Compound; Symmetry; Case; Theory; Remark; Calculated Eg^dir [eV]
AlAs (aluminum arsenide); -; slab cut parallel to the (110) plane, thickness t ≈ 10 Å; BLYP+D3(BJ); -; 1.465
RbLi2H3 (rubidium lithium hydride); P-3m1; (11-20) surface plane, 8.3 Å thick film; HSE06; doubtful: the cells may differ in a second way, such as a distortion that only some of them made, so their differences needn't come from the stated change; 3.349